Simulation summary

orthorhombic CoY (Cmcm), -3% [100] uniaxial strain / GGA-PBEsol / cell volume per atom: 19.1 A^3/atom